Simulation summary

Calculations on a Si dangling bond (backed by three O) with As in place of the Si near the interface of SiO2 on Si(001) (at a depth of 3.1 Å in amorphous SiO₂ from interface 1) with HSE (remark: one site in one model; not checked against measurements) yield a passivation reaction energy (negative if exothermic) exchanging atoms with grey As and Si (Fermi level at mid-gap of Si) of 1.61 eV.